DFT results

Calculations on orthorhombic La2Pd8Si3As2 (space group Cmce) with r²SCAN yield a formation energy of -0.8 eV per atom.
Calculations on rhombohedral LuSc(BO3)2 (space group R-3) with HSE yield a calculated band gap of 6.6 eV.
With the study of adsorption in HSE06+D4 (starting from r²SCAN+rVV10's structures), we obtain for a half-Heusler YPdSb(100) slab (remark: at this coverage) an adsorption energy of H by HSE06+D4 of 0.34 eV.
Calculations on a trigonal Ba6AgS5(01-14) slab (space group P-3m1) with GGA-PBEsol yield a surface energy of 0.3 J/m².
With r²SCAN, we obtain for cubic Ba4Ta6O19 (space group I23) (remark: with most of the surface rearranged) a mean surface energy of the equilibrium shape of 0.97 J/m², a flatness of the equilibrium shape of 1, an elongation of the equilibrium shape of 1, a sphericity of the equilibrium shape of 0.97 and a formation energy of a 5 nm particle of -3.139 eV per atom.
Calculations on an orthorhombic ErRh3Be2(031) slab (space group Imma) with GGA-PBEsol yield a surface energy of 2.1 J/m².
With HSE, we obtain for rhombohedral KBaScPoO6 (space group R-3m) a calculated band gap of 3.1 eV.
Calculations on cubic VIrGe (space group F-43m) with r²SCAN yield a formation energy of -0.6 eV per atom.
With r²SCAN, we obtain for hexagonal NaYSn (space group P-62m) a magnetic moment of 0.0 μB per atom.
Calculations on a tetragonal BaSrZnTeO6(101) slab (space group P4/nmm) with r²SCAN+rVV10 (remark: about 1.6 eV more on a face of like energy) yield a semilocal electron affinity of 3.31 eV and a semilocal ionisation energy of 5.21 eV.
With the study of a defect (r²SCAN+rVV10, against HSE06's band edges, with one trapped carrier's self-interaction removed), we obtain for a Li-on-Mg substitution (Li(Mg)) in trigonal Mg3Se2S (space group P-3m1) a defect's formation energy in mid-gap, under the growth that favours it of -0.34 eV.
Calculations on an orthorhombic GeF2(010) slab (space group P2_12_12_1) with r²SCAN+rVV10 yield a surface energy of 0.2 J/m².